DFT results

sylvanite (AuAgTe4), -0.75% [010] uniaxial strain
functional: DFT (r2SCAN)
lowest zone-center optical phonon frequency (negative if imaginary): 43.18 cm⁻¹

HfGeO4 (P2/c)
functional: SevenNet-l3i5+D3(BJ) (machine-learned potential)
lowest zone-center optical phonon frequency (negative if imaginary): 96.68 cm⁻¹